First-principles data

r2SCAN+rVV10 gives a (010)-oriented surface of ZrBr2 (P-1) a surface energy γ of 0.2 J m-2. r2SCAN meta-GGA gives the (101) surface of chalcopyrite AgAlSe2 (I-42d) a surface energy γ of 0.4 J m-2. r2SCAN meta-GGA predicts that a (001)-oriented surface of Ti5Ba6OS15 (C2221) has a surface energy γ of 0.5 J m-2. r2SCAN meta-GGA predicts that a (11-20)-oriented surface of BePo (P63mc) has a surface energy γ of 0.3 J m-2. r2SCAN meta-GGA predicts that a (001)-oriented surface of Ba5Ge4S3 (P21/m) has a surface energy γ of 0.3 J m-2. r2SCAN meta-GGA gives a (001)-oriented surface of MnW2B4 (Immm) a surface energy γ of 2.3 J m-2. r2SCAN meta-GGA predicts that a (110)-oriented surface of RuZrTe (Pnma) has a surface energy γ of 1.1 J m-2. r2SCAN meta-GGA gives the (213) surface of Ta7SnO (I-4m2) a surface energy γ of 2.1 J m-2. r2SCAN meta-GGA predicts that a (102)-oriented surface of BeZnMg2Se4 (I-4) has a surface energy γ of 0.5 J m-2. r2SCAN+rVV10 predicts that the (105) surface of Bi4Cu8O4S7 (I-4m2) has a surface energy γ of 0.8 J m-2. r2SCAN+rVV10 gives a (111)-oriented surface of In6Pd7IrMgLi9 (P2) a surface energy γ of 1.1 J m-2. r2SCAN meta-GGA predicts that a (21-32)-oriented surface of Rh3Ni2Ca (P6/mmm) (no spin) has a surface energy γ of 2.0 J m-2. r2SCAN+rVV10 gives a (10-10)-oriented surface of Bi5Cs3O9 (P31m) a surface energy γ of 0.4 J m-2. r2SCAN meta-GGA gives a (20-1)-oriented surface of TiAl23GdSi5O48 (Pm) a surface energy γ of 1.3 J m-2. r2SCAN meta-GGA gives a (001)-oriented surface of tetragonal BaCN2 a surface energy γ of 0.7 J m-2. r2SCAN meta-GGA gives a (10-1)-oriented surface of KMg3PdAs3O12 (C2/c) a surface energy γ of 0.8 J m-2. r2SCAN meta-GGA predicts that a (0001)-oriented surface of Ca3O (P-3m1) has a surface energy γ of 0.7 J m-2. r2SCAN+rVV10 gives the (120) surface of Ga2Al2GeSb2Te (P21212) a surface energy γ of 0.8 J m-2. r2SCAN meta-GGA predicts that the (111) surface of HgIr2Se4 (Fd-3m) has a surface energy γ of 0.8 J m-2. r2SCAN meta-GGA predicts that a (11-20)-oriented surface of SnPtNi (P63/mmc) (no spin) has a surface energy γ of 1.1 J m-2. r2SCAN meta-GGA gives the (310) surface of Cu12Si (Im-3) a surface energy γ of 1.5 J m-2. r2SCAN meta-GGA predicts that a (111)-oriented surface of RhY4Se3 (Cmcm) has a surface energy γ of 0.9 J m-2. r2SCAN meta-GGA predicts that a (01-15)-oriented surface of Sc4N3 (R-3m) has a surface energy γ of 1.6 J m-2. r2SCAN meta-GGA predicts that a (110)-oriented surface of CuPt6Ge (Fm-3m) has a surface energy γ of 1.7 J m-2.